First-principles data

With r²SCAN + transition-state theory with r²SCAN vibrations, we obtain for the Al-Re compound Al6Re (space group Cmcm) (at stoichiometry) (remark: this method missed its lab check on diffusion in compounds; a lower path may exist) a Arrhenius activation energy at 300 °C of the net-transport (not tracer) diffusivity of Al (along c) of 1.75 eV, a log10 of the net-transport (not tracer) diffusivity of Al in cm²/s at 100 °C (along c) of -25.3, a log10 of the net-transport (not tracer) diffusivity of Al in cm²/s at 300 °C (along c) of -17.1, a log10 of the net-transport (not tracer) diffusivity of Al in cm²/s at 400 °C (along c) of -14.8, a prefactor of the net-transport (not tracer) diffusivity of Al (along c) of 0.02 cm²/s and an activation volume of the net-transport (not tracer) diffusivity of Al (along c) of 0.55 atomic volumes.